Simulation summary

Within r2SCAN+rVV10, SiMe3F adsorbed on bare cubic TaN(100), distorted (coverage 0.65 per nm², intact) (remark: the thin slab distorts; the surface is metastable, as it has a lower form; at best metastable, as a reacted form is lower in r2SCAN+rVV10) is found to have a shortest interfacial F-Ta bond, adsorbate F to substrate Ta of 2.28 Å and a largest adsorption-induced change in Si-F bond length of 0.047 Å.

Within PBE0-D3(BJ)//ωB97X-D3(BJ), the gas-phase dissociation Zn(NMe2)2 → Zn(NMe2) + NMe2 (remark: not checked against measurements) is found to have a bond dissociation energy D_0 of 2.81 eV.

A Ta atom (bonded to 6 N at 2.18 to 2.34 Å and 2 Ta at 2.77 to 2.82 Å; 2.3 Å into the electrode from the electrode's outer plane) in a stack of metal-insulator-metal stack (amorphous Al2O3, TaN(001) electrodes, O excess of 4.8 atoms/nm²) was studied in r2SCAN (remark: one small model of the interface; the stack has a lower, rebuilt form), where its ground-state net Bader charge on the tantalum atom equals 1.62 e.

the reaction C2H6* → 2 CH3* on Si-terminated MnP-type RhSi(011) (axes b < a < c) was studied in optB88-vdW//rev-vdW-DF2 (remark: not checked against measurements), where its energy change of the surface reaction, each species adsorbed on its own equals -0.81 eV.